First-principles data

PBE run on cubic perovskite BaRuO3 (remark: doubtful) finished: DOS near EF (about ±0.2 eV) = 0.415 states/eV per atom, highest spin magnetic moment among all atomic sites = 1.074 μB
LDA run on tetragonal C3 Ti2 Zr1 (space group #139) finished: cell volume per atom = 10.8 Å³ per atom
PET-OMat-S (machine-learned potential) run on Li2CuSb (space group F-43m) finished: cell volume per atom = 15.9 Å³ per atom
GW (G0W0 from PBE) run on rock-salt SrSe (space group Fm-3m), at 2 GPa finished: calculated minimum direct band gap = 3.984 eV [experiment: SrSe (NaCl type, Fm-3m) at ambient pressure: smallest direct gap = 4.47 eV (single crystal, 2 K, direct gap at X point)]